Ca2CuNi2 (Immm) / DFT-HSE06 / calculated band gap: 0.00 eV
Cu2HfAs2 (P-3m1) / DFT-HSE06 / calculated band gap: 0.00 eV